First-principles data

Q: What does DFT-r2SCAN give for a Ga atom (bonded to 4 O; 3.91 Å from the defect) at interstitial H (charge -1; as H on metal; nearest metals Zn at 1.6 Å, Zn at 1.8 Å, In at 2.7 Å, In at 2.7 Å and Zn at 3.2 Å) in amorphous InGaZnO4 (remark: not checked against measurements; a learned potential made the glass; usually not the lowest form at this charge; includes a lasting rearrangement of the glass; without the cell's charged background, about 0.2 eV higher per unit of positive charge; with the core hole its sign may differ)?
A: The initial-state contribution to the Ga 1s binding energy shift from the average over Ga atoms in the defect-free film is -0.23 eV and the initial-state contribution to the Ga 1s binding energy shift, referenced to the same atom with no defect present is 0.00 eV.